Calculated properties

When Sc4BiSe3 [Pmmm] is calculated with HSE06, the bulk elastic modulus is 82 GPa. When CdPd₂ [P6₃/mmc, No. 194] is calculated with PET-MAD-S 1.6 (machine-learned potential), the bulk elastic modulus is 133 GPa. We ran PET-MAD-S 1.6 (machine-learned potential) on BaH₃Ra₂Sc₃Si₃ [R3, No. 146] and found that its bulk elastic modulus is 38 GPa. We ran r²SCAN on MgPd₅ [P6̄2m, No. 189] and found that its bulk elastic modulus is 155 GPa. When CuTa [Cmme, No. 67] (on the lattice of TaAu) is calculated with r²SCAN, the bulk elastic modulus is 47 GPa. We ran PBEsol on HfLi₄Sc₅ [P4/mmm, No. 123] (on the lattice of Sc5HfCu4) and found that its bulk elastic modulus is 75 GPa. We ran PET-OMat-S (machine-learned potential) on TeTi₂ [P6₃/mmc, No. 194] and found that its bulk elastic modulus is 87 GPa. When Mo₄Ru₃ [I4/mmm, No. 139] is calculated with r²SCAN (remark: doubtful: the cell is unstable against strain in DFT), the bulk elastic modulus is 263 GPa. When Co₂Mg₂Pb [P4/mbm, No. 127] is calculated with SevenNet-l3i5 (machine-learned potential) (remark: doubtful: it relaxed to a cell whose proportions differ from the given one's by over 8%), the bulk elastic modulus is 68 GPa. We ran PBEsol on CdPb4Se5 [I4/mmm] (on the lattice of CdSn4Se5) and found that its bulk elastic modulus is 72 GPa. When SeSr₅Te₄ [C2/m, No. 12] is calculated with MACE-MPA-0 (machine-learned potential), the bulk elastic modulus is 35 GPa. When BaCaCu₄O₆ [P2₁/m, No. 11] (on the lattice of CaPbCu4O6) is calculated with r²SCAN (remark: doubtful: the k-mesh, or the interpolation on it, may be too coarse), the bulk elastic modulus is 67 GPa. When In₂SSiTe₂ [P3m1, No. 156] is calculated with PET-MAD-S 1.6 (machine-learned potential), the bulk elastic modulus is 32 GPa. We ran r²SCAN on MoNbRu₄ [C2/m, No. 12] and found that its bulk elastic modulus is 273 GPa. When BBaPt₃ [P4mm, No. 99] is calculated with r²SCAN, the bulk elastic modulus is 140 GPa. We ran EAM (force field) on Mo₆NiTa₂ [C2/m, No. 12] and found that its bulk elastic modulus is 217 GPa.